Calculated properties

| Formula | Space group | System | Functional | Result |
|---|---|---|---|---|
| Zn$_4$GeBr$_4$ | P$\bar{4}$3m | - | PBE | lowest optical phonon at the zone centre (negative if imaginary) -121.2 cm⁻¹ |
| SrCaTi$_2$O$_6$ | P4mm | biaxially strained by +3.6% in the (001) plane, cell otherwise fixed | PBEsol | energy relative to the unstrained cell 36.00 meV/atom; mean in-plane stress, positive in tension 12.59 GPa |